Calculated properties

| compound | symmetry | system | method | remark | off-center displacement of P [angstrom] |
|---|---|---|---|---|---|
| rutile SnO2 | P4_2/mnm | substitutional P impurity at the O site, q = +5, off-site relaxation to a geometry resembling P_i + neighboring vacancy | r²SCAN | its structure depends on the supercell's size | 1.63 |
| InN | - | substitutional P impurity at the N site, charge state q = 0 | r²SCAN | - | 0.03 |
| cubic In2O3 | - | substitutional P impurity at the O site, q = +5, off-site relaxation to a geometry resembling P_i + neighboring vacancy | r²SCAN | - | 1.54 |
| α-Ga2O3 | R-3c | substitutional P impurity at the Ga site, charge state q = 0 | r²SCAN | - | 0.30 |
| zinc-blende BN | - | substitutional P impurity at the B site, in the q = +2 charge state | r²SCAN | - | 0.00 |
| MgO | Fm-3m | P on O's site, charge -1 | r²SCAN | - | 0.00 |
| alpha-Al2O3 | - | substitutional P impurity at the O site, q = +5, off-site relaxation to a geometry resembling P_i + neighboring vacancy | r²SCAN | - | 1.28 |